r²SCAN gives rhombohedral manganese iron gold nitride Mn2Fe5AuN7 (R3m, no. 160) a cell volume per atom of 9.9 Å³ per atom. HSE06 gives LaTaO4 (C2/c) a formation energy of -3.36 eV/atom.